Simulation summary

[HSE06] diamond-cubic Ge in Fd-3m, C on Ge's site next to N on Ge's site, at the measured lattice, charge 0, spin 1/2, about C3v symmetry, nucleus: Ge with 4 Ge at 2.45 Å, 7.51 Å from the atom with the most spin, mean of 3 alike (remark: the isotropic part lacks core polarization): ⁷³Ge Fermi contact hyperfine interaction = -1.31 MHz, anisotropic ⁷³Ge hyperfine coupling constant b (A∥ = a + 2b) = -0.40 MHz